When the reaction Si2H6(g) → SiH3* + SiH3* (dissociative adsorption; SiH3 goes to the Ge atom and SiH3 to the Si atom) at the two atoms of one dimer (bare Ge and bare Si) on otherwise H-covered Ge(001)-2×1 (2.56 nm² cell) is calculated with r²SCAN+rVV10, the length of the new Si-Ge bond in the product is 2.37 Å and the length of the new Si-Si bond in the product is 2.33 Å.
When the reaction SiHCl3(g) + H* → SiHCl2* + HCl(g) (exchange with a surface group; the two bonds swap partners) at a surface Ge atom on H-covered Ge(110) (1.36 nm² cell) is calculated with r²SCAN+rVV10, the length of the new Si-Ge bond in the product is 2.39 Å.